First-principles data

With RPBE ΔSCF on r2SCAN+rVV10 geometries, we obtain for a surface Ir atom (bonded to 9 Ir, and to N of the adsorbate; 1.2 Å below the adsorbate-free surface's top heavy atom) beside reacted SiH2(NMe2)2 (split into C4H12N2Si (on Ir and O), H (on O) and H (on Ir)) on 0.25 ML O(fcc)/Ir(111)-(2×2) (coverage 0.98 per nm²) (remark: its lab check passed, but had no case like this; other products may be lower) a binding energy of the Ir 4f7/2 photoemission line (zero at the Fermi level, calibrated using one measured line) of 60.74 eV and a binding energy offset of the iridium 4f7/2 photoemission peak from the substrate's own peak of -0.07 eV.